Formula	Symmetry	System	Theory	Result
K4Si5O12	I-4, no. 82	-	r²SCAN	G-modulus 15 GPa; Young's modulus (Y) 34 GPa
CuHgBeAlTe4	I-4, no. 82	H interstitial defect	the study of a defect (r2SCAN, against HSE06's band edges)	E_form (mid-gap Fermi level, growth conditions favoring the defect) 1.74 eV